Simulation summary

crystal  space group  theory  ΔEf [eV atom⁻¹]
PuGaSb2  No. 20  DFT (r2SCAN)  -0.6